According to LDA, Co2Pd2Ag5Sn3 (P3m1) (remark: doubtful: it includes the strain energy of another functional's geometry) has a formation energy from the elements of -0.01 eV per atom.